Task: estimate the r²SCAN result for tetragonal ordered Sr₀.₅Ca₀.₅TiN₂ in P4mm (remark: doubtful).
Answer: electron effective mass m* 0.31 m_e